formula, case, method, remark, result
"hydroxylated monoclinic HfO2(-111), with 2.3 terminal OH and 2.3 bridging OH per nm²", "C atom (in C4H13HfN2; bonded to 3 H and N; one of 4 alike) of the adsorbed product of the step O-Hf(NMe2)3* → O-HfH(NMe2)2* + MeN=CH2 (earlier: Hf(NMe2)4 binds at O-H and loses NMe2 as HNMe2), coverage 0.76 per nm²", HSE06 ΔSCF on r2SCAN+rVV10 geometries, "its lab check passed, but had no case like this; the product may have lower forms", "C 1s binding energy (referenced to the vacuum level of the adsorbate-free surface, calibrated to one measured line) 290.68 eV"
Mo(110) surface with a 1/2 ML (2×1) oxygen overlayer in threefold sites, "C atom (in CO; bonded to O, and to 2 Mo of the surface) of reacted tricarbonyl(1,3-cyclohexadiene)ruthenium (split into C8H8O2Ru (on Mo and O) and CO (on Mo)), adsorbate coverage of 0.89 per nm²", PBEsol ΔSCF on r2SCAN+rVV10 geometries, "its lab check passed, but had no case like this; other products may be lower", "C 1s core-level binding energy (CLBE, Fermi-level reference, aligned to one measured peak) 285.40 eV"